ZnHgTe2 (space group Cm) by PET-OMAD-S (machine-learned potential) => volume 31.3 Å³ per atom